| Compound | Symmetry | Functional | Result |
|---|---|---|---|
| Zn3La4O9 | Pnma, #62 | DFT (r2SCAN) | mean La Bader volume 18.5 Å3; mean Zn Bader volume 9.3 Å3; mean O Bader volume 13.4 Å3 |
| BiY4Sb2As | P2/m, #10 | r²SCAN+rVV10 | mean Y Bader volume 16.7 Å3; mean Bi Bader volume 42.1 Å3; mean Sb Bader volume 41.8 Å3; mean As Bader volume 36.7 Å3 |
| MgCd2Br6 | C2/m | r²SCAN+rVV10 | mean Mg Bader volume 6.0 Å3; mean Cd Bader volume 16.7 Å3; mean Br Bader volume 35.4 Å3 |
| C4H4N2 | P21/c | r²SCAN+rVV10 | mean C Bader volume 9.7 Å3; mean H Bader volume 6.1 Å3; mean N Bader volume 15.8 Å3 |
| IrY6Se5 | C2/m, #12 | DFT (r2SCAN) | mean Y Bader volume 16.0 Å3; mean Ir Bader volume 37.1 Å3; mean Se Bader volume 32.8 Å3 |
| TlFe2AuCl8 | P-1 | r²SCAN+U+rVV10 | mean Tl Bader volume 32.3 Å3; mean Fe Bader volume 11.1 Å3; mean Au Bader volume 28.4 Å3; mean Cl Bader volume 29.9 Å3 |
| Ir2CuSn | Fm-3m | DFT (r2SCAN) | mean Ir Bader volume 18.1 Å3; mean Cu Bader volume 10.3 Å3; mean Sn Bader volume 13.0 Å3 |
| Ta2Ru3Ga | P4/mmm | DFT (r2SCAN) | mean Ta Bader volume 12.9 Å3; mean Ru Bader volume 17.4 Å3; mean Ga Bader volume 11.9 Å3 |